Simulation summary

Crystal; Theory; Remark; 0 K bond dissociation energy [eV]
reaction TaF5(PH3)(g) → TaF4(PH3)(g) + F(g); ωB97M-V//ωB97X-D3(BJ); not checked against measurements; 6.14
gas-phase dissociation GeH3(NHtBu) → GeH2(NHtBu) + H; PBE0-D3(BJ)//ωB97X-D3(BJ); not checked against measurements; 3.24